Simulation summary

Crystal; Space group; Case; Method; Remark; Result
HfO2; Pca21, No. 29; Zr_{Hf}–O_{i} pair, charge -1, spin 1/2, about C1 symmetry, nucleus: O with 3 Hf at 2.05 to 2.15 Å, 2.48 Å from the atom with the most spin; PBEsol on HSE06 geometries; "this charge is never the stable one; the electron may be partly the host's own"; "isotropic ¹⁷O hyperfine constant A_iso -4.61 MHz; anisotropic part b of the ¹⁷O hyperfine interaction (A∥ = a_iso + 2b) -7.01 MHz; ¹⁷O quadrupole coupling constant 1.53 MHz; atomic spin population (Voronoi partitioning) 0.042 electrons"
θ-Al2O3; C2/m; N on O's site next to a vacancy of Al, charge +3, spin 1/2, on the Al site with 4 O at a mean 1.77 Å and the O site with 3 Al at a mean 1.83 Å, about Cs symmetry, nucleus: O with 1 N at 1.32 Å and 1 Al at 1.89 Å, 1.32 Å from the atom with the most spin, mean of 2 alike; DD-PBE0 on HSE06 geometries; -; "isotropic ¹⁷O hyperfine constant A_iso -27.0 MHz; anisotropic part b of the ¹⁷O hyperfine interaction (A∥ = a_iso + 2b) -32.1 MHz; ¹⁷O quadrupole coupling constant -15.0 MHz; atomic spin population (Voronoi partitioning) 0.158 electrons"
monoclinic ZrO2; P21/c, No. 14; C_{O}–Sc_{Zr} pair, charge 0, spin 1/2, on the O site with 3 Zr at a mean 2.09 Å, about C1 symmetry, nucleus: O with 4 Zr at 2.12 to 2.30 Å, 2.64 Å from the atom with the most spin; r²SCAN on HSE06 geometries; "this charge is never the stable one; in a test radical the isotropic part was over 25% off the all-electron value"; "isotropic ¹⁷O hyperfine constant A_iso -21.7 MHz; anisotropic part b of the ¹⁷O hyperfine interaction (A∥ = a_iso + 2b) -5.15 MHz"